First-principles data

crystal & space group & system & theory & remark & result \\
\hline
AlFe3Nb2 & P4/mmm & - & PBEsol+SOC & - & electronic density of states near the Fermi level (within about 0.2 eV) 0.710 states/eV per atom; maximum site-projected spin moment 1.077 μB; maximum absolute m_orb over all atomic sites 0.021 μB \\
Au3Ta & Fm-3m & - & MS-PBEl & - & electronic density of states near the Fermi level (within about 0.2 eV) 0.402 states/eV per atom; ⟨vF⟩ 6.145 10⁵ m/s \\
NiCo3Ta2Si4 & C222 & - & WC & - & electronic density of states near the Fermi level (within about 0.2 eV) 0.619 states/eV per atom \\
InAlGaPdIr2Ta3 & Pm & - & DFT (r2SCAN) & - & electronic density of states near the Fermi level (within about 0.2 eV) 0.432 states/eV per atom \\
CuRhZr4 & Cmmm & - & DFT (r2SCAN) & - & electronic density of states near the Fermi level (within about 0.2 eV) 0.533 states/eV per atom \\
rock-salt KS & - & - & rSCAN & - & electronic density of states near the Fermi level (within about 0.2 eV) 3.619 states/eV per atom; ⟨vF⟩ 1.107 10⁵ m/s \\
Y2C electride & R-3m & +5.4% shear strain between [0001] and [11-20] & DFT (PBEsol) & - & electronic density of states near the Fermi level (within about 0.2 eV) 0.916 states/eV per atom; ⟨vF⟩ 2.308 10⁵ m/s; strain energy 2.146 meV atom⁻¹; shear component of the stress tensor 0.600 GPa \\
InRu4Zr5 & P4/mmm & under uniaxial strain of +2.4% in the [100] direction, other dimensions fixed & hybrid DFT (HSE06) & doubtful & electronic density of states near the Fermi level (within about 0.2 eV) 0.224 states/eV per atom \\